Simulation summary

HSE06 predicts that the (210) surface of ZnS2 (space group Pa-3) (top layer half a layer of Zn, then S, from the bulk band edges) has an EA of 3.44 eV.
HSE06 predicts that the (10-14) surface of Ba6SnNb4O18 (space group R-3m) (top layer BaO, then Ba, from the bulk band edges) has an EA of 0.89 eV.
HSE06 predicts that the (0001) surface of GaAlO3 (space group R32) (top layer Ga, then 3 O, from the bulk band edges) has an EA of 1.63 eV.
HSE06 predicts that the (101) surface of In2IrO6 (space group P42/mnm) (ending in InO over O, from the bulk band edges) has an EA of 5.65 eV.
r²SCAN gives the (10-10) surface of LaSeF (space group P63/mmc) (top layer F (out of LaF), then La (out of LaF) and 2 Se, from the bulk band edges) an EA of 3.11 eV.
HSE06 predicts that the (110) surface of CaMgSnO4 (space group Imma) (top layer half a layer of Ca, then 2 O, from the bulk band edges) has an EA of 2.25 eV.
r2SCAN+U predicts that the (100) surface of GdMoO4 (space group I41/amd) (top layer O, then GdMoO2, from the bulk band edges) has an EA of 3.96 eV.
r²SCAN gives the (211) surface of La2NbO5 (space group I4/m) (top layer O (out of 4 O), then 3 O (out of 4 O) and Nb, from the bulk band edges) an EA of 4.54 eV.
HSE06 gives the (11-1) surface of AgAlSeS (space group Cc) (top layer S, then Al, from the bulk band edges) an EA of 3.99 eV.
r²SCAN gives the (101) surface of BaLa2ZnO5 (space group I4/mcm) (top layer half a layer of O, then La, from the bulk band edges) an EA of 1.68 eV.
HSE06 gives the (100) surface of YB3O6 (space group Ibam) (top layer 2 O, then B, from the bulk band edges) an EA of 0.94 eV.
HSE06 gives the (100) surface of CH5B9Br5Cs (space group P4/nmm) (top layer H, then 2 Br and B, from the bulk band edges) an EA of 2.81 eV.
r²SCAN gives the (001) surface of Ba2Ag2CoO2Se2 (space group I4/mmm) (ending in half a plane of Se over 2 Ag, from the bulk band edges) an EA of 4.89 eV.
HSE06 gives the (11-1) surface of K4B10O15(OH)4 (space group C2/c) (ending in K over half a plane of K2H2 and O, from the bulk band edges) an EA of -0.36 eV.
HSE06 gives the (010) surface of SrVO3 (space group P21/m) (top layer SrVO3, then SrVO3, from the bulk band edges) an EA of 2.07 eV.
r²SCAN gives the (100) surface of Cs2CrO4 (space group Pnma) (top layer Cs, then O, from the bulk band edges) an EA of 2.25 eV.
r²SCAN gives the (001) surface of Cu2HgSiSe2S2 (space group C2) (top layer half a layer of Hg, then Se, from the bulk band edges) an EA of 4.45 eV.
r²SCAN predicts that the (210) surface of Sr3NF3 (space group Pm-3m) (top layer Sr2NF, then SrF2, from the bulk band edges) has an EA of 0.81 eV.
r2SCAN+rVV10 predicts that the (010) surface of BaGa4Se7 (space group Pc) (top layer half a layer of Se, then BaGaSe, from the bulk band edges) has an EA of 4.04 eV.
r²SCAN gives the (001) surface of K2In2B2P4O16(OH)2 (space group P-1) (top layer O, then K, from the bulk band edges) an EA of 2.32 eV.
r2SCAN+rVV10 predicts that the (31-1) surface of vendidaite (Al2(SO4)(OH)3Cl·6H2O) (top layer H (out of O2H3), then 2 H, half a layer of O, H, O2H2 (out of O2H3) and OH, from the bulk band edges) has an EA of 1.57 eV.
HSE06 predicts that the (201) surface of SrCr2O4 (space group Pmmn) (top layer Sr (out of SrO8), then 8 O (out of SrO8) and Sr2Cr8, from the bulk band edges) has an EA of 1.11 eV.
r2SCAN+rVV10 predicts that the (001) surface of chalcopyrite ZnGeSb2 (top layer half a layer of Sb, then ZnGe, from the bulk band edges) has an EA of 4.42 eV.
r²SCAN predicts that the (11-20) surface of alpha-Li3AlH6 (top layer half a layer of Li, then 2 H, from the bulk band edges) has an EA of 0.58 eV.